First-principles data

r2SCAN predicts that the Σ7 (21-30)[0001] symmetric tilt grain boundary in hcp Ru (pulled along its normal at 0 K with the lateral lattice held, 54-site bicrystal 4.3 Å across at its narrowest with boundaries 12 Å apart) (remark: not checked against measurements) has a change in ideal tensile strength relative to the perfect crystal pulled the same way in its primitive cell of -33.3 %.
RPBE predicts that the Σ3 (111)[1-10] symmetric tilt grain boundary in CsCl-type RuAl (pulled along its normal at 0 K with the lateral lattice held, 28-site bicrystal 4.2 Å across at its narrowest with boundaries 12 Å apart) (remark: not checked against measurements) has a change in ideal tensile strength relative to the perfect crystal pulled the same way in its primitive cell of -11.3 %.
PBEsol predicts that the (103)[010] symmetric tilt grain boundary in C11b MoSi2 (pulled along its normal at 0 K with the lateral lattice held, 36-site bicrystal 3.2 Å across at its narrowest with boundaries 12 Å apart) (remark: not checked against measurements) has a change in ideal tensile strength relative to the perfect crystal pulled the same way in its primitive cell of -16.7 %.